First-principles data

Compound, Space group, System, Theory, Remark, Result
La6IrO12, R-3, "+2.4% uniaxial strain along [0001], other dimensions held", HSE06, -, calculated energy band gap 2.3 eV
Ca2Al2In, Immm, -, rVV10, -, N(E) within ~0.2 eV of E_F 0.637 states/eV per atom
PdNiAuIn, Pmmm, "-3% biaxial strain in the (001) plane, other dimensions held", OFR2, -, N(E) within ~0.2 eV of E_F 0.263 states/eV per atom; E_strained − E_unstrained 35.70 meV atom⁻¹; mean biaxial stress (tension positive) -13.41 GPa
lead zinc telluride Pb₇ZnTe₈, Pmmm, -, PBEsol, without LO-TO splitting, highest phonon wavenumber at q = 0 (without LO–TO splitting) 128 cm⁻¹
ZrZnGa2, P4/mmm, -, AM05, -, E_form -0.5 eV atom⁻¹
BaCaAu2Ag2, P-3m1, at 8 GPa, HSE06, -, mean atomic volume 23 Å^3/atom
indium mercury bismuth arsenide InHgBi₂As₂, Pm, -, PBEsol, -, theoretical density 9.309 g/cm³; mean NN distance 2.860 angstrom; a 5.482 angstrom; unit-cell parameter b 4.088 angstrom; unit-cell edge length c 7.030 angstrom; β (conventional cell) 90.92 degrees
MoPtAl2, P4/mmm, -, HSEsol+SOC, without LO-TO splitting, highest phonon wavenumber at q = 0 (without LO–TO splitting) 354 cm⁻¹